Simulation summary

Within r2SCAN+U+rVV10, the (103) surface of T′-La2CuO4 (I4/mmm) (remark: may be polar) is found to have a specific surface energy of 1.28 J m⁻².
Ga15MnAs15Se(10-11) (R3m) was studied in r²SCAN, where its specific surface energy equals 0.68 J m⁻².
The (001) surface of SrHfN2 (P4/nmm) was studied in r²SCAN, where its specific surface energy equals 0.92 J m⁻².
The (103) surface of MgGa2SiP4 (I-42m) was studied in r²SCAN, where its specific surface energy equals 0.97 J m⁻².
Nd3La5O12(111) (I213) was studied in r²SCAN, where its specific surface energy equals 0.82 J m⁻².
Within r2SCAN+rVV10, Bi3Ag(121) (Imm2) is found to have a specific surface energy of 0.47 J m⁻².
Within r²SCAN, MoWTeSe3(010) (Pmn21) is found to have a specific surface energy of 0.04 J m⁻².
Within r²SCAN, Ni3Sr3GeP2(100) (Cmc21) (nonmagnetic calculation) is found to have a specific surface energy of 0.72 J m⁻².
The (10-1) surface of Y2ThNi2 (C2/m) (no spin) was studied in r²SCAN, where its specific surface energy equals 1.10 J m⁻².
Zn8Cd7GdAsTe7Se8(201) (Cm) was studied in r2SCAN+rVV10, where its specific surface energy equals 0.55 J m⁻².
Al2TiGe(101) (Cmcm) was studied in r²SCAN, where its specific surface energy equals 0.89 J m⁻².
Zr9Hf3O23(010) (P1) was studied in r²SCAN (remark: may be polar), where its specific surface energy equals 1.44 J m⁻².
The (001) surface of Ir4SnSb3 (Pmmn) was studied in r²SCAN, where its specific surface energy equals 0.97 J m⁻².
Within r²SCAN, InTa4Zr2C4Sb(0001) (P3m1) is found to have a specific surface energy of 0.17 J m⁻².
CdCs4Sb4As10(22-3) (C2) was studied in r2SCAN+rVV10 (remark: perhaps lowered by a distortion), where its specific surface energy equals 0.18 J m⁻².
Cu11NiGe3Sb(100) (P21/m) (nonmagnetic calculation) was studied in r²SCAN, where its specific surface energy equals 1.00 J m⁻².
The (001) surface of LuAg4Sc3S8 (Pm) was studied in r²SCAN, where its specific surface energy equals 0.67 J m⁻².
Nb10O23(001) (P-1) was studied in r²SCAN, where its specific surface energy equals 0.57 J m⁻².
Within r²SCAN, IrLa31O48(02-21) (R-3) is found to have a specific surface energy of 0.75 J m⁻².
Within r²SCAN, InCu5Gd(11-20) (R-3m) is found to have a specific surface energy of 1.42 J m⁻².
Au3LaBa(131) (Cmcm) was studied in r²SCAN, where its specific surface energy equals 0.63 J m⁻².
Sn4RhLa4(10-1) (C2/m) was studied in r²SCAN, where its specific surface energy equals 0.80 J m⁻².
The (111) surface of SrCu2O3 (Cmmm) was studied in r2SCAN+U, where its specific surface energy equals 0.88 J m⁻².
CaSrLi3PN4(12-1) (P21) was studied in r²SCAN, where its specific surface energy equals 0.93 J m⁻².
The (10-1) surface of Ac2MgZrTe6 (P21/c) was studied in r2SCAN+rVV10, where its specific surface energy equals 0.57 J m⁻².
Al2CS(110) (I-42d) was studied in r²SCAN, where its specific surface energy equals 1.63 J m⁻².
Within r²SCAN, the (111) surface of HfTiO4 (P2/c) is found to have a specific surface energy of 1.26 J m⁻².
RhRu3Hf4(110) (Im-3m) was studied in r²SCAN, where its specific surface energy equals 2.19 J m⁻².
Within r²SCAN, Ti2NaN3(110) (Cmc21) is found to have a specific surface energy of 1.38 J m⁻².
Co8V5Ti3Li3Si8(10-11) (R3m) (nonmagnetic calculation) was studied in r²SCAN (remark: may be polar), where its specific surface energy equals 2.11 J m⁻².
Within r²SCAN, the (10-10) surface of Co5Rh6Ge (P-3m1) is found to have a specific surface energy of 1.93 J m⁻².
Within r²SCAN, Ni2ErB2(021) (C2/c) (nonmagnetic calculation) is found to have a specific surface energy of 1.99 J m⁻².